Calculated properties

rev-vdW-DF2 run on Sn₃SO₆ [P2₁/m] finished: average first-shell bond length around the Sn site = 2.257 Å
DFT-PBEsol run on Sn₃CGe₂ [Cm] finished: average first-shell bond length around the Sn site = 2.427 Å
DFT-r2SCAN run on ordered Sn₂.₅Si₁.₅C [Cm] finished: average first-shell bond length around the Sn site = 2.838 Å
DFT-PBE run on SnC [Cm] finished: average first-shell bond length around the Sn site = 2.457 Å